{"formula": "hydroxylated monoclinic HfO2(001) surface (7.6 bridging OH/nm²)", "case": "surface O atom (bonded to H and 2 Hf; donating an H bond to O; 0.3 Å below the adsorbate-free surface's top heavy atom) beside the adsorbed product of the step O-H* + O-HfCl3* → (O)2HfCl2* + HCl (earlier: HfCl4 binds at O-H and loses Cl as HCl), adsorbed at an areal density of 0.95/nm²", "xc": "r²SCAN ΔSCF on r²SCAN+rVV10 geometries", "remark": "its lab check passed, but had no case like this; the product may have lower forms", "core-level O 1s binding energy (from the vacuum level of the adsorbate-free surface, calibrated to one measured line) [eV]": 536.21, "core-level O 1s binding-energy shift (relative to the substrate's own line) [eV]": 0.91, "initial-state part of the O 1s shift (relative to the substrate's own line) [eV]": 0.12, "final-state (screening) part of the O 1s shift (relative to the substrate's own line) [eV]": 0.79}
{"formula": "Si3Ge (P-4m2) with Te on 0.521% of the Si sites (1.9×10²⁰ cm⁻³)", "case": "ordered alloy, periodic array of neutral dopants, site beside 2 Si and 2 Ge, at the undoped r2SCAN lattice, site symmetry mm2, no spin-orbit coupling", "xc": "TASK on r²SCAN geometries", "remark": "not checked against measurements; another form is close in energy, and other methods may prefer it; its carriers are neither clearly free nor bound", "shift of the valence band edge on doping (aligned at the host's cores) [eV]": -0.019, "spectral weight kept by the valence band edge [%]": 98, "share of the valence band edge on Te [%]": 0.4, "spin splitting of the valence band edge (minority minus majority) [eV]": 0.002, "shift of the conduction band edge on doping (aligned at the host's cores) [eV]": -0.049, "spectral weight kept by the conduction band edge [%]": 98}
{"formula": "chd adsorbed on Ru(0001) precovered with 1.3 hfac per nm²", "case": "1.59 nm² cell, chd: 1,3-cyclohexadiene, hfac: hexafluoroacetylacetonate", "xc": "RPBE//rev-vdW-DF2", "remark": "the same calculation in rev-vdW-DF2 missed its lab check on clean surfaces", "adsorption energy (negative if bound) [eV]": -0.80}
{"formula": "amorphous In-Ga-Zn oxide (In:Ga:Zn = 3:1:1)", "case": "In atom (with a share of the trapped electrons; neighbours O at 2.13, 2.20 and 2.30 Å; nearest metal In at 2.93 Å; 3.19 Å from the defect) at interstitial H (charge -1; as a hydroxyl; nearest metals Ga at 2.6 Å, Ga at 2.7 Å, In at 2.7 Å, In at 2.8 Å and In at 3.2 Å)", "xc": "r²SCAN", "remark": "such values missed their lab check, which had only other elements; a learned potential made the glass; metals trap two of the electrons, and in HSE06 such forms are almost never as stable as charge +1", "quadrupole coupling C_Q of ¹¹⁵In [MHz]": -418, "field-gradient asymmetry η": 0.27}
{"formula": "TiN", "sg": "Fm-3m", "case": "A step (close-packed, with a square microfacet) on the Ti-ended (111) surface, unreconstructed, one layer high", "xc": "LDA on rescaled PBEsol geometries", "remark": "not checked against measurements; the unreconstructed terrace may be unstable against steps; not resolved from the numerical error", "step-step repulsion coefficient A (in an energy per length of A/w² for terraces of width w) [meV Å]": -411}
{"formula": "hexagonal ZrB2", "sg": "P6/mmm", "case": "Ge diffusing by the vacancy mechanism, replacing zirconium, with a zirconium-site vacancy as its partner", "xc": "PBEsol on r²SCAN geometries", "remark": "not checked against measurements; may not be converged with the cell's size", "solute-vacancy binding energy (positive if they attract) [eV]": 0.63}
{"formula": "4H-SiC", "sg": "P6_3mc", "case": "Cl-Ti pair (ClC–TiSi), 4H, charge state +1, spin 1, kk configuration on C and Si sites, near-Cs symmetry", "xc": "PBEsol on HSE06 geometries", "remark": "the ground state is unsure", "net spin on all the C atoms [electrons]": 0.44, "net spin on all the Cl atoms [electrons]": 0.06, "net spin on all the Si atoms [electrons]": 0.90, "net spin on all the Ti atoms [electrons]": 0.59}
{"formula": "otherwise uncovered (110) surface of GaAs", "case": "reaction AsH2C(CH3)3(g) + Cl* → AsHC(CH3)3* + HCl(g) (exchange with a surface group; the molecule's H atom bonds to the surface group's Cl atom, and the rest of the molecule stays on the surface) at a surface Ga atom, with an H-terminated As neighbour, 1.35 nm² supercell", "xc": "rev-vdW-DF2//r²SCAN+rVV10", "remark": "not checked against measurements", "adsorption energy before reaction (negative if bound) [eV]": -0.87, "reaction energy (from the separated reactants to the separated products) [eV]": 0.72}
{"formula": "amorphous Ga-Zn oxide (Ga:Zn = 1:2)", "case": "Ga atom (with a share of the trapped electrons; neighbours O at 1.98, 1.98 and 2.12 Å; nearest metal Ga at 3.11 Å; 2.49 Å from the defect) at interstitial H (charge -1; as a hydroxyl; nearest metals Zn at 2.5 Å, Ga at 2.5 Å, Zn at 2.6 Å, Ga at 2.7 Å and Zn at 2.8 Å)", "xc": "HSE06 on r²SCAN geometries", "remark": "such values missed their lab check; a learned potential made the glass; it may ionize in a larger cell; metals trap two of the electrons, and in HSE06 such forms are almost never as stable as charge +1; the sign means little, as η is near 1", "quadrupole coupling C_Q of ⁷¹Ga [MHz]": -20.6, "field-gradient asymmetry η": 0.97}
{"formula": "aqueous W-O scission with F⁻ as the etching species (WO2(OH)-OWO2OH cluster for WO3)", "case": "2 added explicit waters, c(etchant) = 1 mol/L, via initial addition of the new group to the metal", "xc": "ωB97M-V/C-PCM//B3LYP-D4", "remark": "this method missed its lab check; includes the metal's uptake of water; the metal may hold too few waters; forms with a further bridge, which can be much lower, were left out", "Gibbs energy of the reactant complex relative to the separated reactants (25 °C) [kJ/mol]": -94.9, "Gibbs energy of the first transition state relative to the separated reactants (W-F forms, 25 °C) [kJ/mol]": -94.1, "Gibbs energy of the intermediate relative to the separated reactants (with the bond whole and a new group other than water on the metal, 25 °C) [kJ/mol]": -124.4, "Gibbs energy of the second transition state relative to the separated reactants (W-O breaks and H transfer, 25 °C) [kJ/mol]": -90.6, "Gibbs energy of the product complex relative to the separated reactants (25 °C) [kJ/mol]": -106.9}
{"formula": "cubic VN", "sg": "Fm-3m", "case": "under [111] uniaxial tensile stress", "xc": "r²SCAN", "remark": "in r2SCAN the structure is unstable, or nearly so, even before it's strained", "strain energy (at 45% tensile strain) [meV/atom]": 1359.0, "strain energy (at 47.5% tensile strain) [meV/atom]": 1485.8, "strain energy (at 50% tensile strain) [meV/atom]": 1612.5, "strain energy (at 52.5% tensile strain) [meV/atom]": 1738.6, "strain energy (at 55% tensile strain) [meV/atom]": 1863.7, "strain energy (at 57.5% tensile strain) [meV/atom]": 1987.0}
{"formula": "amorphous SiOCN (hydrogen content 11 at.%, cell composition Si40O40N18C10H14)", "case": "reaction Si-O + CH3OH → Si-OCH3 + H-O of one molecule with one Si-O bond, unreacted molecule next to one representative bond, d(Si–O) = 1.6 Å, ∠Si–O–Si = 120°, attacked Si bound to 3 O + 1 C, leaving O to 2 Si", "xc": "r²SCAN+rVV10", "remark": "the glass is a bond-switching model", "distance from the attacked Si to the leaving O [Å]": 1.60, "distance from the attacked Si to the molecule's O [Å]": 7.62, "distance from the molecule's O to the transferred H [Å]": 0.97, "distance from the leaving O to the transferred H [Å]": 7.26}
{"formula": "[Hg(CH2N5)(OH)(H2O)2] in aqueous solution", "case": "seesaw, singlet, ligand bound by 1 ring N; ligand, in any protonation state: 5-aminotetrazolate", "xc": "ωB97M-V/SMD//B3LYP-D4 with 12 explicit outer waters", "total intrinsic atomic orbital charge on the outer waters [e]": -0.07}
{"formula": "As_S-doped HfS2 (P-3m1) at 1.04% site fraction, 3.1×10²⁰ As/cm³", "case": "periodically doped bulk layered solid, neutral dopants, cell held at the pristine r2SCAN+rVV10 size and shape, no spin-orbit interaction", "xc": "TASK on r²SCAN+rVV10 geometries", "remark": "not checked against measurements", "magnetic moment per dopant [μB]": 1, "magnetic moment on As [μB]": 0.33, "magnetic moment on As's neighbors [μB]": 0.04}
{"formula": "luzonite Ga3AlAs4", "case": "O substitutional on As (OAs), ordered alloy", "xc": "HSE06", "remark": "this method missed its lab check", "transition level above valence band (+1/-1) [eV]": 1.02, "transition level below conduction band (+1/-1) [eV]": 0.65}
{"formula": "amorphous In-Ga-Zn-O (In:Ga:Zn = 2:3:1)", "case": "O atom (bonded to 3 Ga; 3.71 Å from the defect) at interstitial H (charge -1; as H on metal; nearest metals In at 1.9 Å, In at 2.0 Å, Ga at 3.0 Å, Ga at 3.2 Å and In at 3.4 Å)", "xc": "r²SCAN", "remark": "such values missed their lab check; a learned potential made the glass; the structure isn't a minimum in HSE06; usually not the lowest form at this charge", "quadrupole coupling C_Q of ¹⁷O [MHz]": 6.25, "field-gradient asymmetry η": 0.39}
{"formula": "beta-Si3N4", "sg": "P6_3/m", "case": "interstitial Ir (Ir_i), charge state +2, total spin 1/2, approximate point group Ci (-1)", "xc": "HSE06", "net spin on all the Ir atoms [electrons]": 0.74, "net spin on all the N atoms [electrons]": 0.26, "net spin on all the Si atoms [electrons]": 0.00}
{"formula": "In2O3(111) (bixbyite, hydroxylated, bridging OH: 3.4 nm⁻²)", "case": "surface In atom (bonded to 5 O, and to O of the adsorbate; 1.4 Å below the adsorbate-free surface's top heavy atom; one of 2 alike) beside reacted HCOOH (split into CHO2 (on In) and H (on O)), adsorbed at an areal density of 0.56/nm²", "xc": "r²SCAN+rVV10", "remark": "other products may be lower", "shortest bond length In-O [Å]": 2.12, "longest bond length In-O [Å]": 2.27, "bond length In-O (to the adsorbate) [Å]": 2.29}
{"formula": "the aqueous cleavage of the Ga-O bond of Ga(OH)2(H2O)-OZn(OH)(H2O)2 (a cluster model of an oxide of In, Ga, Zn or Sn, such as IGZO or ITO) by HF with H3O⁺", "case": "3 further explicit waters, etchant at 1 mol/L, its parts already together, a path on which the metal first binds the new group", "xc": "PBE0-D3(BJ)/SMD//B3LYP-D4", "remark": "this method missed its lab check; a structure keeps a stray imaginary mode; includes the metal's uptake of water; the metal may hold too few waters; forms with a further bridge, which can be much lower, were left out", "Gibbs energy of the product complex relative to the separated reactants (25 °C) [kJ/mol]": -84.0}
{"formula": "amorphous Ga-Zn oxide (Ga:Zn = 5:1)", "case": "Ga atom (bonded to 5 O at 1.90 to 1.96 Å) (the lower in coupling of 2 such), defect-free, quenched sample 4", "xc": "HSE06 on r²SCAN geometries", "remark": "such values missed their lab check; a learned potential made the glass", "quadrupole coupling C_Q of ⁷¹Ga [MHz]": 5.4}
{"formula": "dissociation of adsorbed Co(CH3N(CH2)CH2CH2N(CH3)CH3)Cl2 into adsorbed CoCl2 and adsorbed CH3N(CH2)CH2CH2N(CH3)CH3 on Co/Si-terminated CoSi2(110)", "xc": "r²SCAN+rVV10//rev-vdW-DF2", "remark": "the same calculation in rev-vdW-DF2 missed its lab check", "activation barrier from the adsorbed reactant [eV]": 0.56}
{"formula": "H interstitial in amorphous In-Ga-Mg-O (In:Ga:Mg = 1:1:1)", "case": "sample #2, 154 atoms", "xc": "DD-PBE0 + transition-state theory with r²SCAN prefactors", "remark": "a learned potential made the glass; the activation energy is too high, to judge by measurements on In-Ga-Zn oxides", "log10 of the defect's diffusivity in cm²/s (at 100 °C, Fermi level at the conduction band minimum, with trapping at charge -1)": -23.0, "log10 of the defect's diffusivity in cm²/s (at 200 °C, Fermi level at the conduction band minimum, with trapping at charge -1)": -18.6, "log10 of the defect's diffusivity in cm²/s (at 300 °C, Fermi level at the conduction band minimum, with trapping at charge -1)": -15.7, "log10 of the defect's diffusivity in cm²/s (at 400 °C, Fermi level at the conduction band minimum, with trapping at charge -1)": -13.6}
{"formula": "gaseous Zn(NCO)", "case": "name: (isocyanato)zinc", "xc": "G0W0@ωB97X-D3(BJ)//ωB97X-D3(BJ)", "remark": "not checked against measurements", "binding energy of occupied level 7 (counted from the highest, with levels of like energy grouped) [eV]": 15.3, "binding energy of occupied level 8 (counted from the highest, with levels of like energy grouped) [eV]": 15.5, "binding energy of occupied level 9 (counted from the highest, with levels of like energy grouped) [eV]": 16.8, "binding energy of occupied level 10 (counted from the highest, with levels of like energy grouped) [eV]": 18.2, "binding energy of occupied level 11 (counted from the highest, with levels of like energy grouped) [eV]": 18.8, "binding energy of occupied level 12 (counted from the highest, with levels of like energy grouped) [eV]": 27.9}
{"formula": "gaseous Mo(CO)2(PH3)", "case": "name: dicarbonyl(phosphine)molybdenum", "xc": "binary-encounter-Bethe (BEB) theory on G0W0 levels//ωB97X-D3(BJ)", "remark": "not checked against measurements", "total electron-impact ionization cross section at 50 eV [Å²]": 18.4, "total electron-impact ionization cross section at 70 eV [Å²]": 19.1, "total electron-impact ionization cross section at 100 eV [Å²]": 18.5, "total electron-impact ionization cross section at 200 eV [Å²]": 14.7, "total electron-impact ionization cross section at 500 eV [Å²]": 8.63, "total electron-impact ionization cross section at 1000 eV [Å²]": 5.24}
{"formula": "amorphous InGaZnO4 (a-InGaZnO4)", "case": "O atom (bonded to 2 In and 1 Zn; 2.80 Å from the defect) at an O vacancy holding one H (charge -1; as H on metal; the missing O was bonded to 1 In, 2 Ga and 1 Zn; nearest metals Ga at 1.5 Å, Zn at 1.7 Å, In at 2.4 Å, Ga at 2.5 Å and Ga at 2.9 Å)", "xc": "r²SCAN", "remark": "such values missed their lab check; a learned potential made the glass; it may ionize in a larger cell; metals trap two of the electrons, and in HSE06 such forms are almost never as stable as charge +1", "quadrupole coupling C_Q of ¹⁷O [MHz]": 4.75, "field-gradient asymmetry η": 0.54}
{"formula": "gas-phase dissociative electron attachment e⁻ + TeMe(NiPr2) → TeMe⁻ + NiPr2", "xc": "ωB97M-V//ωB97X-D3(BJ)", "remark": "not checked against measurements", "thermochemical threshold energy at 0 K [eV]": 0.04}
{"formula": "aqueous-phase HF2⁻ + Ge(OGeH3)(GeH3)2-GeH3 step cleaving the Ge-Ge bond (cluster representation of germanium with native oxide)", "case": "extra explicit H2O: 3, etchant: 1 mol/L, pathway: direct, no adduct", "xc": "r²SCAN-D4/SMD//B3LYP-D4", "remark": "this method missed its lab check; the change with temperature is unreliable; ωB97M-V's barriers for Ge and SiGe are far above those from measured etch rates", "log10 of the Eyring rate per bond in s⁻¹ (80 °C, 1 mol/L of etchant)": -6.3}
{"formula": "bare (110)-oriented tungsten surface", "case": "C atom (bonded to 2 H and 2 C; one of 2 alike) of intact adsorbed trimethyl(pyrrolidino)silane, adsorbed at an areal density of 0.88/nm²", "xc": "r²SCAN ΔSCF on r²SCAN+rVV10 geometries", "remark": "its lab check passed, but had no case like this", "core-level C 1s binding energy (from the Fermi level, calibrated to one measured line) [eV]": 285.50}
{"formula": "gas-phase protolysis Ru(acac)2(CO)2 + H2O2 → Ru(acac)(OOH)(CO)2 + Hacac", "case": "Hacac: acetylacetone (enol), acac: acetylacetonate", "xc": "r²SCAN-D4//ωB97X-D3(BJ)", "remark": "the same calculation in ωB97M-V missed its lab check on activation energies; the saddle lies below the separated products; part of the path wasn't followed, so the barrier may be higher", "activation enthalpy at 298 K (from separated reactants, singlet path) [kJ/mol]": 10.0}
{"formula": "amorphous ZrF4", "case": "reaction Zr(hfac)4* → Zr vacancy + Zr(hfac)4(g) at a top Zr atom (originally bonded to 6 F), 1.39 nm² cell", "xc": "rev-vdW-DF2//r²SCAN+rVV10", "remark": "not checked against measurements; a state may be metastable; crowded by its periodic images; one site of one small amorphous model", "desorption energy of the etch product [eV]": 0.88}
{"formula": "non-crystalline ZnSnO3", "case": "reaction Zn-O + NH3 → Zn-NH2 + H-O of one molecule with one Zn-O bond, at one 1.96 Å bond picked for a low product, with the attacked Zn bonded to 4 O, and the leaving O to 3 Zn and 1 Sn at angles of 98°, 109° and 148° to the bond", "xc": "r²SCAN+rVV10", "remark": "barely checked against measurements; a learned potential made the glass; other bonds change too; probably about 0.2 eV too low, to judge by coupled cluster on molecules; the search is unsure in glasses with a metal; includes the molecule's move from another atom, where it may react more easily; the attacked bond doesn't fully break", "activation barrier (from the molecule's lowest state beside the bond) [eV]": 1.12}
{"formula": "monoclinic Ga2O3", "case": "Hf-Li pair (HfGa–LiGa), charge +1, spin 1, on the Ga site with 4 O at a mean 1.84 Å and the Ga site with 6 O at a mean 2.00 Å, about C1 symmetry, nucleus: O with 3 Ga at 1.86 to 2.00 Å, 4.95 Å from the atom with the most spin", "xc": "HSE06", "net p spin on the atom (in its PAW sphere) [electrons]": 0.106}